First-principles data

InAuPd4 [C2/m], under 3 GPa pressure
functional: PBEsol
DOS near EF (about ±0.2 eV): 0.471 states/eV per atom

Sr2IrGe [R3m]
functional: LAK
DOS near EF (about ±0.2 eV): 0.778 states/eV per atom
average vF: 4.186 10⁵ m/s

Ga3Al2AsSb4 [R3m]
functional: rev-vdW-DF2
DOS near EF (about ±0.2 eV): 0.040 states/eV per atom

NbTaHfC3 [P3m1], (11-20) in-plane biaxial strain of +2.4%, no out-of-plane cell relaxation
functional: TPSS
DOS near EF (about ±0.2 eV): 0.299 states/eV per atom